* AuOF (P2_1/c), (100)-oriented surface: r²SCAN+rVV10 depth of the valence band maximum below the vacuum level in semilocal DFT 8.63 eV, depth of the conduction band minimum below the vacuum level in semilocal DFT 7.43 eV
* 1T-germanium diiodide, (0001)-oriented surface: r²SCAN+rVV10 depth of the valence band maximum below the vacuum level in semilocal DFT 5.67 eV, depth of the conduction band minimum below the vacuum level in semilocal DFT 3.56 eV
* InIO5 (C2/m), (001)-oriented surface: r²SCAN+rVV10 depth of the valence band maximum below the vacuum level in semilocal DFT 8.65 eV, depth of the conduction band minimum below the vacuum level in semilocal DFT 6.32 eV
* GaInS3 (P-3m1), (0001)-oriented surface: r²SCAN+rVV10 depth of the valence band maximum below the vacuum level in semilocal DFT 5.42 eV, depth of the conduction band minimum below the vacuum level in semilocal DFT 4.25 eV
* BiTlP2S6 (P2_1), (10-1)-oriented surface: r²SCAN+rVV10 depth of the valence band maximum below the vacuum level in semilocal DFT 6.03 eV, depth of the conduction band minimum below the vacuum level in semilocal DFT 3.79 eV
* MgSeO3 (magnesium selenite) (R-3), (0001)-oriented surface: r²SCAN+rVV10 depth of the valence band maximum below the vacuum level in semilocal DFT 5.85 eV, depth of the conduction band minimum below the vacuum level in semilocal DFT 1.52 eV
* HgCdO2 (P63/mmc), (10-10) surface: r²SCAN+rVV10 depth of the valence band maximum below the vacuum level in semilocal DFT 5.91 eV, depth of the conduction band minimum below the vacuum level in semilocal DFT 5.04 eV
* TaOI2 (C2/m), (100)-oriented surface: r²SCAN+rVV10 depth of the valence band maximum below the vacuum level in semilocal DFT 5.12 eV, depth of the conduction band minimum below the vacuum level in semilocal DFT 4.02 eV
* AlOCl (aluminum oxychloride) (Pmmn), (001)-oriented surface: r²SCAN+rVV10 depth of the valence band maximum below the vacuum level in semilocal DFT 8.22 eV, depth of the conduction band minimum below the vacuum level in semilocal DFT 1.57 eV
* delafossite silver indium oxide (R-3m), (01-12)-oriented surface: r²SCAN+rVV10 depth of the valence band maximum below the vacuum level in semilocal DFT 5.63 eV, depth of the conduction band minimum below the vacuum level in semilocal DFT 4.99 eV
* BiI2O6Br (C2), (10-1)-oriented surface, against: InP: r²SCAN+rVV10 depth of the valence band maximum below the vacuum level in semilocal DFT 7.19 eV, depth of the conduction band minimum below the vacuum level in semilocal DFT 4.22 eV
* chalcopyrite-type zinc silicon phosphide, (101)-oriented surface: r²SCAN+rVV10 depth of the valence band maximum below the vacuum level in semilocal DFT 5.20 eV, depth of the conduction band minimum below the vacuum level in semilocal DFT 3.71 eV
* CdHgGeS4 (I-4), (001)-oriented surface: r²SCAN+rVV10 depth of the valence band maximum below the vacuum level in semilocal DFT 6.12 eV, depth of the conduction band minimum below the vacuum level in semilocal DFT 4.43 eV
* ReBi2YO8 (P-1), (001)-oriented surface: r²SCAN depth of the valence band maximum below the vacuum level in semilocal DFT 7.93 eV, depth of the conduction band minimum below the vacuum level in semilocal DFT 5.37 eV
* zavaritskite (bismuth oxyfluoride) (P4/nmm), (001)-oriented surface: r²SCAN+rVV10 depth of the valence band maximum below the vacuum level in semilocal DFT 6.85 eV, depth of the conduction band minimum below the vacuum level in semilocal DFT 3.10 eV
* WO3 (tungsten trioxide) (P2_1/c), (102)-oriented surface: r²SCAN+rVV10 depth of the valence band maximum below the vacuum level in semilocal DFT 9.18 eV, depth of the conduction band minimum below the vacuum level in semilocal DFT 6.84 eV
* sulvanite Cu3NbTe4 (P-43m), (110) surface: r²SCAN+rVV10 depth of the valence band maximum below the vacuum level in semilocal DFT 4.64 eV, depth of the conduction band minimum below the vacuum level in semilocal DFT 3.56 eV
* AlGaSeS2 (R-3m), (0001)-oriented surface: r²SCAN+rVV10 depth of the valence band maximum below the vacuum level in semilocal DFT 7.47 eV, depth of the conduction band minimum below the vacuum level in semilocal DFT 5.56 eV
* YOBr (yttrium oxybromide) (P4/nmm), (001)-oriented surface: r²SCAN+rVV10 depth of the valence band maximum below the vacuum level in semilocal DFT 7.26 eV, depth of the conduction band minimum below the vacuum level in semilocal DFT 2.39 eV
* HgCrO4 (Cmcm), (112) surface: r²SCAN+rVV10 depth of the valence band maximum below the vacuum level in semilocal DFT 7.13 eV, depth of the conduction band minimum below the vacuum level in semilocal DFT 5.41 eV
* chalcopyrite copper gallium sulfide (I-42d), (110)-oriented surface: r²SCAN+rVV10 depth of the valence band maximum below the vacuum level in semilocal DFT 5.36 eV, depth of the conduction band minimum below the vacuum level in semilocal DFT 4.08 eV
* WZ aluminum arsenide, (10-10)-oriented surface: r²SCAN+rVV10 depth of the valence band maximum below the vacuum level in semilocal DFT 5.58 eV, depth of the conduction band minimum below the vacuum level in semilocal DFT 3.51 eV; vs observed: AlAs (F-43m): ionisation energy 6 eV, electron affinity 3.5 eV (300 K)
* ThTeF2 (Pmmn), (011) surface: r²SCAN+rVV10 depth of the valence band maximum below the vacuum level in semilocal DFT 5.05 eV, depth of the conduction band minimum below the vacuum level in semilocal DFT 3.39 eV
* Al3AsSe3 (Cm), (010)-oriented surface: r²SCAN+rVV10 depth of the valence band maximum below the vacuum level in semilocal DFT 5.46 eV, depth of the conduction band minimum below the vacuum level in semilocal DFT 3.97 eV